Calculated properties

r²SCAN+rVV10 gives a surface N atom (bonded to 2 Si, and to C of the adsorbate; 0.3 Å below the adsorbate-free surface's top heavy atom; one of 3 alike) beside intact adsorbed pyridine on clean β-Si3N4(0001) surface (surface concentration Γ = 0.67 nm⁻²) (remark: the surface is metastable, as it has a lower form) a shortest N–Si bond length of 1.71 Å, a max. N-Si bond distance of 1.73 Å and a d(N–C_ads) of 1.53 Å.